Compound, Symmetry, System, Method, Remark, Result
GaSb, F-43m, "Be interstitial at the Sb-core 30° Shockley partial dislocation, Burgers vector 1/6⟨112⟩, line along ⟨110⟩, glide plane (111), core structure: glide set, with its core atoms paired along the line, one defect per 17.3 Å of line", HSE06 on r2SCAN geometries, the same calculation in r2SCAN missed its lab check in Si; an electronic state is unsure, "binding energy to the dislocation (positive if they attract, charge 0) 0.72 eV"
AlN, P6_3mc, "Al-site C at a c-type TSD, [0001] Burgers vector, [0001] line, energetically preferred core among those found, defect–defect distance along the line 10.0 Å", dielectric-dependent r2SCAN hybrid on r2SCAN geometries, the same calculation in r2SCAN missed its lab check in Si, "binding energy to the dislocation (positive if they attract, charge +1) 6.00 eV"
GaAs, F-43m, "Ga vacancy at the Ga core of the perfect 60° dislocation, Burgers vector 1/2⟨110⟩, line along ⟨110⟩, glide plane (111), core structure: glide set, with a 5/7 ring and a single period, one defect per 16.0 Å of line", r2SCAN meta-GGA, this method missed its lab check in Si, "binding energy to the dislocation (positive if they attract, charge 0) 2.57 eV"
SiC, F-43m, "Na interstitial at the C-core Lomer dislocation, Burgers vector 1/2⟨110⟩, line along ⟨110⟩, glide plane (001), core structure: 5/7 ring, one defect per 12.3 Å of line", r2SCAN meta-GGA, this method missed its lab check in Si; the crystal between the cell's cores is strongly sheared, "binding energy to the dislocation (positive if they attract, charge +1) 4.91 eV"
AlP, F-43m, "F interstitial at the P-core 30° Shockley partial dislocation, Burgers vector 1/6⟨112⟩, line along ⟨110⟩, glide plane (111), core structure: glide set, with its core atoms paired along the line, one defect per 15.5 Å of line", HSE06 on r2SCAN geometries, "the same calculation in r2SCAN missed its lab check in Si; includes the potential of a charged line, which depends on the cell", "binding energy to the dislocation (positive if they attract, Fermi level 1.08 eV above the valence band) 1.34 eV; binding energy to the dislocation (positive if they attract, Fermi level 1.72 eV above the valence band) 1.34 eV"
CdTe, F-43m, "Ag interstitial at the Cd-core 30° Shockley partial dislocation, Burgers vector 1/6⟨112⟩, line along ⟨110⟩, glide plane (111), core structure: glide set, unreconstructed, one defect per 18.5 Å of line", HSE06 on r2SCAN geometries, "the same calculation in r2SCAN missed its lab check in Si; only the best place tried, as it's hardly bound or is repelled; includes the potential of a charged line, which depends on the cell", "binding energy to the dislocation (positive if they attract, charge +1) -0.18 eV"
BN, F-43m, "vanadium on the boron site at the undissociated screw dislocation, 1/2⟨110⟩ Burgers vector, ⟨110⟩ line direction, most stable core configuration found, defect spacing 10.2 Å along the line", r2SCAN meta-GGA, this method missed its lab check in Si, "binding energy to the dislocation (positive if they attract, Fermi level 1.66 eV above the valence band) 2.20 eV; binding energy to the dislocation (positive if they attract, Fermi level 3.68 eV above the valence band) 2.54 eV"
Si, Fd-3m, "Se_Si at the 60° perfect dislocation, Burgers vector 1/2⟨110⟩, line along ⟨110⟩, glide plane (111), core structure: glide set, with a 5/7 ring and its core atoms paired along the line, one defect per 15.4 Å of line", r2SCAN meta-GGA, this method missed its lab check, "binding energy to the dislocation (positive if they attract, charge 0) 1.51 eV"